DFT results

ThHfO4 (C2/c, monoclinic) by r2SCAN+rVV10 => theoretical density 9.78 g cm⁻³, cohesive energy E_c 8.07 eV/atom
Ba7Si21N32 (Pm, monoclinic) by r2SCAN meta-GGA => theoretical density 4.42 g cm⁻³, energy above the convex hull of competing phases 43 meV/atom, cohesive energy E_c 5.74 eV/atom
HgGaO2 (P-1, triclinic) by r2SCAN meta-GGA => theoretical density 9.41 g cm⁻³, energy above the convex hull of competing phases 19 meV/atom, cohesive energy E_c 3.63 eV/atom
IrSbTe (Pmn21) by r2SCAN+rVV10 => theoretical density 10.64 g cm⁻³, energy above the convex hull of competing phases 14 meV/atom, cohesive energy E_c 4.77 eV/atom; vs measured: IrSbTe (pyrite type, P213): density = 11.2 g/cm³ (298 K, ordered, X-ray density)
Ca2NF (I4_1/amd, tetragonal) by r2SCAN meta-GGA => theoretical density 3.07 g cm⁻³, energy above the convex hull of competing phases -71 meV/atom, cohesive energy E_c 4.72 eV/atom
NdAlF6 (R-3) by r2SCAN meta-GGA => theoretical density 4.06 g cm⁻³
Ge2O3 (R-3) by r2SCAN meta-GGA => theoretical density 4.62 g cm⁻³, cohesive energy E_c 4.81 eV/atom
Zr4Ni3Ge (Pmm2) by GGA-PBEsol => theoretical density 7.58 g cm⁻³, energy above the convex hull of competing phases 53 meV/atom, N(E_F) 1.00 per eV per atom